Fe$_{8}$Zn (100) in I4/mmm, 8.4 Å film by GGA-PBEsol => net magnetic moment μ 2.1 μB/atom
BiSb3P4S4 in P1 by rVV10 => ΔH$_{f}$ -0.1 eV/atom
ordered Sn$_{0.375}$Ge$_{0.0625}$Si$_{0.5625}$ in Cm, neutral Si-site vacancy (site 7 of 9), 48-atom cell, from the pure elements by GGA-PBEsol (remark: doubtful: a label or description may not fit the structure that was computed) => E$_{form}$ -0.2 eV
Sr$_{3}$V$_{2}$AsO$_{7}$ in Cm, middle pair by PBEsol0 => calculated maximum gap around the Fermi energy 1.053 eV, total magnetic moment per cell 2 μB, maximum spin magnetic moment on a single atom 0.579 μB
La$_{6}$GaSn$_{2}$ (10$\bar{1}$0) in P$\bar{6}$2m, 14.1 Å film by AM05 => DOS near E$_{F}$ (about ±0.2 eV) 1.265 states/eV per atom
Hf3Cu in P4/mmm, (110) surface, 6.6 Å film by HSE => electron work function 3.9 eV
W$_{2}$Mo$_{2}$S$_{7}$Te in Pm by HSE06+D3(BJ) => calculated maximum gap around the Fermi energy 1.182 eV, calculated highest occupied to lowest unoccupied eigenvalue gap 1.182 eV
NbSn$_{2}$S$_{6}$ in R$\bar{3}$, ultrathin sheet, 1 layer by rMGGAC (remark: doubtful: the cells may differ in a second way, such as a distortion that only some of them made, so their differences needn't come from the stated change) => electron work function 5.9 eV
MgMnCo$_{3}$O$_{8}$ in C2, neutral interstitial Mn, 26-atom cell by GGA-PBEsol => calculated highest occupied to lowest unoccupied eigenvalue gap 0.000 eV
ZrAgAl, (001)-cut slab, about 11 Å thick (on the ordered crystal's own axes) by HISS+SOC => DOS near E$_{F}$ (about ±0.2 eV) 0.403 states/eV per atom
Mg$_{2}$Cd$_{2}$S$_{3}$Se in Cm, neutral Mg-site vacancy (next to 4 S), 32-atom cell, from the pure elements by r2SCAN+rVV10 (remark: doubtful: it includes the strain energy of another functional's geometry) => E$_{form}$ 6.3 eV
La$_{2}$Cu$_{3}$MnGe$_{4}$ in P$\bar{4}$m2, neutral Mn antisite on the Ge site (site 1 of 3), 30-atom cell by HSE => DOS near E$_{F}$ (about ±0.4 eV) 0.234 states/eV per atom, spin polarization near E$_{F}$ 18.52 %, total magnetic moment per cell 18.09 μB, maximum spin magnetic moment on a single atom 4.411 μB
Tl$_{2}$GeSe$_{3}$ in P$\bar{1}$, S substituting for Se (site 2 of 3), 1 in 18 by LDA (remark: doubtful: it includes the strain energy of another functional's geometry) => substitutional energy -0.3 eV
Ta3Cu2 in I4/mmm, neutral Ta vacancy (9-fold site), 25-atom cell, Cu-rich by optB86b-vdW (remark: doubtful: it includes the strain energy of another functional's geometry) => E$_{form}$ 2.7 eV
Ti$_{2}$RhN in R$\bar{3}$m by r²SCAN => DOS near E$_{F}$ (about ±0.2 eV) 0.769 states/eV per atom, mean Fermi velocity ⟨v$_{F}$⟩ 3.128 10⁵ m/s
PdRhSe$_{3}$ in R$\bar{3}$ by PBEsol+DMFT => largest long-lived d-shell local moment in the paramagnetic state 0.088 μB, highest instantaneous on-site magnetic moment of the d electrons 1.226 μB
Si2GeSn in R-3m, Sb substituting for Si (next to 3 Ge and 1 Sn), 1 in 16 by HSE => DOS near E$_{F}$ (about ±0.4 eV) 0.149 states/eV per atom
WCo8 in I4/mmm, (001) surface, 3.5 Å film by r²SCAN (remark: doubtful: it includes the strain energy of another functional's geometry) => surface formation energy 2.6 J/m²
HfZrCoSi$_{2}$ in C2/m, neutral interstitial C, 30-atom cell, from the pure elements by MACE-MPA-0 (machine-learned potential) => E$_{form}$ 1.1 eV
Ba2PdAu6Si in R-3m, neutral Ba interstitial, 30-atom cell by r²SCAN => DOS near E$_{F}$ (about ±0.4 eV) 0.380 states/eV per atom
Mg$_{4}$Pd$_{5}$Au$_{4}$ in P$\bar{1}$ by r²SCAN => length of lattice vector a 4.056 Å, unit-cell edge length b 7.472 Å, c 7.478 Å
Li2TeCl6 in P-31m, sheet, 1 layer by r2SCAN+D3(BJ) => energy of cleavage 0.2 J/m²
CrNiN$_{2}$ in I$\bar{4}$2d by GGA-PBEsol (remark: doubtful) => volume 10 Å^3/atom
LaPdIn$_{2}$ (001) in Cmcm, 18.7 Å film by r2SCAN+D3(BJ)+SOC => calculated band gap 0.0 eV